Computed values

Within r2SCAN+rVV10 on rev-vdW-DF2 geometries, an ordered monolayer of the thiol C6HF5S (R-SH → RS* + ½ H2, R = pentafluorophenyl) on bare TiN(100) (remark: this kind of calculation missed its lab check) is found to have a packing density with the lowest energy per molecule among 2.8, 3.2 and 3.74 of 2.80 molecules/nm².
Within DFT (r2SCAN), an O atom (bonded to 4 Zn; 3.42 Å from the defect) at an O vacancy (charge +2; the missing O was bonded to 2 In and 2 Zn; nearest metals In at 2.3 Å, In at 2.6 Å, Zn at 2.7 Å, Zn at 3.0 Å and Zn at 3.1 Å) in amorphous In-Ga-Zn-O (In:Ga:Zn = 2:1:3) (remark: not checked against measurements; a learned potential made the glass; without the cell's charged background, about 0.2 eV higher per unit of positive charge; with the core hole its sign may differ) is found to have an O 1s binding energy shift in the initial-state approximation, relative to the O mean in the pristine film of 0.74 eV and a defect-induced initial-state shift in the O 1s binding energy of the same atom of 0.39 eV.
Within r2SCAN+rVV10, an unsupported 6-cation-layer HfO2 (001) slab cleaved from the antipolar Pbca phase (indexed using lattice parameters 10.0, 5.2 and 5.0 Å, applied biaxial strain of -1.5%, nothing adsorbed) (remark: not checked against measurements; it may have no barrier to the lower form; only metastable) is found to have a σ_surf along the 5.14 Å cell vector (tension-positive convention) of -0.71 N/m, a surface stress component perpendicular to the 5.14 Å axis (positive in tension) of 2.41 N/m and a magnitude of the shear component of the surface stress along the 5.14 Å axis of 0.01 N/m.
Within r2SCAN+rVV10, the band of the bend of OH bonded to Si (mixed with the motion of the slab's own bonds; Si-O stretch of OH bonded to Si; 8 modes per cell) at the reacting site before the step O-H* + HfCl4 → O-HfCl3* + HCl on Si(111), with one OH on each top Si atom (1.2 nm² cell) (remark: not checked against measurements; an idealized termination) is found to have an IR intensity per cell with the field normal to the surface of 270 km/mol.